According to r2SCAN, La2Pd4GaAs3 (space group P-4m2) has an imaginary part of the interband dielectric function at 0.5 eV of 55, an imaginary part of the interband dielectric function at 0.75 eV of 35, an imaginary part of the interband dielectric function at 1 eV of 24, an imaginary part of the interband dielectric function at 1.25 eV of 15, an imaginary part of the interband dielectric function at 1.5 eV of 14 and an imaginary part of the interband dielectric function at 2 eV of 11.

At the r2SCAN+rVV10 level, Y8Te4SeS3 (space group R-3m) shows an imaginary part of the interband dielectric function at 0.5 eV of 67, an imaginary part of the interband dielectric function at 0.75 eV of 37, an imaginary part of the interband dielectric function at 1 eV of 17, an imaginary part of the interband dielectric function at 1.25 eV of 10, an imaginary part of the interband dielectric function at 1.5 eV of 9.0 and an imaginary part of the interband dielectric function at 2 eV of 13.

At the r2SCAN level, Ni5Rh2Cu (space group I4/mmm) shows an imaginary part of the interband dielectric function at 3 eV of 11 and an imaginary part of the interband dielectric function at 5 eV of 5.3.

According to r2SCAN, YPd9Bi2 (space group P4/mmm) has an imaginary part of the interband dielectric function at 0.5 eV of 44, an imaginary part of the interband dielectric function at 0.75 eV of 57, an imaginary part of the interband dielectric function at 1 eV of 41, an imaginary part of the interband dielectric function at 1.25 eV of 33, an imaginary part of the interband dielectric function at 1.5 eV of 28 and an imaginary part of the interband dielectric function at 2 eV of 30.

According to r2SCAN, YAuSi (space group P-6m2) has an imaginary part of the interband dielectric function at 0.5 eV of 10, an imaginary part of the interband dielectric function at 0.75 eV of 20, an imaginary part of the interband dielectric function at 1 eV of 22, an imaginary part of the interband dielectric function at 1.25 eV of 24, an imaginary part of the interband dielectric function at 1.5 eV of 19 and an imaginary part of the interband dielectric function at 2 eV of 11.

According to r2SCAN, MnPd2Ag (space group P4/mmm) has an imaginary part of the interband dielectric function at 0.5 eV of 43, an imaginary part of the interband dielectric function at 0.75 eV of 64, an imaginary part of the interband dielectric function at 1 eV of 39, an imaginary part of the interband dielectric function at 1.25 eV of 35, an imaginary part of the interband dielectric function at 1.5 eV of 29 and an imaginary part of the interband dielectric function at 2 eV of 25.

At the r2SCAN level, Y2ScGa6 (space group P6/mmm) shows an imaginary part of the interband dielectric function at 0.5 eV of 13, an imaginary part of the interband dielectric function at 0.75 eV of 9.8, an imaginary part of the interband dielectric function at 1 eV of 9.1, an imaginary part of the interband dielectric function at 1.25 eV of 12, an imaginary part of the interband dielectric function at 1.5 eV of 18 and an imaginary part of the interband dielectric function at 2 eV of 17.

At the r2SCAN level, Pd2CuAg2 (space group C2/c) shows an imaginary part of the interband dielectric function at 0.5 eV of 31, an imaginary part of the interband dielectric function at 0.75 eV of 25, an imaginary part of the interband dielectric function at 1 eV of 23, an imaginary part of the interband dielectric function at 1.25 eV of 22, an imaginary part of the interband dielectric function at 1.5 eV of 20 and an imaginary part of the interband dielectric function at 2 eV of 17.

According to r2SCAN, Ca2Zn3InGa4 (space group P-4m2) has an imaginary part of the interband dielectric function at 0.5 eV of 25, an imaginary part of the interband dielectric function at 0.75 eV of 22, an imaginary part of the interband dielectric function at 1 eV of 18, an imaginary part of the interband dielectric function at 1.25 eV of 16, an imaginary part of the interband dielectric function at 1.5 eV of 23 and an imaginary part of the interband dielectric function at 2 eV of 23.

According to r2SCAN, La5Ni4 (space group C2/m) has an imaginary part of the interband dielectric function at 3 eV of 13 and an imaginary part of the interband dielectric function at 5 eV of 5.6.

At the r2SCAN level, Heusler Ru2TiAl (space group Fm-3m) shows an imaginary part of the interband dielectric function at 3 eV of 26 and an imaginary part of the interband dielectric function at 5 eV of 11.

According to r2SCAN, Cu3Au3Zn (space group P63/m) has an imaginary part of the interband dielectric function at 0.5 eV of 53, an imaginary part of the interband dielectric function at 0.75 eV of 28, an imaginary part of the interband dielectric function at 1 eV of 24, an imaginary part of the interband dielectric function at 1.25 eV of 30, an imaginary part of the interband dielectric function at 1.5 eV of 16 and an imaginary part of the interband dielectric function at 2 eV of 9.0.